First-principles data

r²SCAN+rVV10 run on a-HfO2 with a surface OH coverage of 6.7 per nm², reaction [C4H9S]* + HfCp2Me2 → Me* + [C4H9S]Hf(C5H5)2Me (HfCp2Me2 = bis(cyclopentadienyl)dimethylhafnium) at a full inhibitor layer of butanethiol (bound by BuSH + OH* → C4H9S* + H2O; 3.3 per nm²), less one molecule per cell,, simulation cell cross-section 1.19 nm² (remark: an unconfirmed saddle; one patch of a glass that a learned potential made) finished: Bader charge of the reacting S atom at the transition state = -0.68 e, Bader charge of the reacting C atom at the transition state = -0.56 e
r²SCAN+rVV10 run on clean TiN (100) facet, reaction [C6H5S]* + Ru(tmm)(CO)3 → [C6H5S]Ru(tmm)(CO)2* + CO (Ru(tmm)(CO)3 = tricarbonyl(trimethylenemethane)ruthenium) at a full inhibitor layer of benzenethiol (bound by PhSH → C6H5S* + ½ H2; 2.8 per nm²), simulation cell cross-section 1.78 nm² (remark: a spectator ligand has slipped on or left its metal; an unconfirmed saddle) finished: Bader charge of the reacting S atom at the transition state = -0.36 e, Bader charge of the reacting Ru atom at the transition state = 0.94 e, Bader charge of the reacting C atom at the transition state = 0.99 e
r²SCAN+rVV10 run on bare Cu(111), reaction C6H13S* + H2O → HexSH + OH* at a full inhibitor layer of hexanethiol (bound by HexSH → C6H13S* + ½ H2; 6.1 per nm²), 1.48 nm² cell finished: Bader charge of the reacting S atom at the transition state = -0.23 e, Bader charge of the reacting O atom at the transition state = -1.18 e, Bader charge of the reacting H atom at the transition state = 0.22 e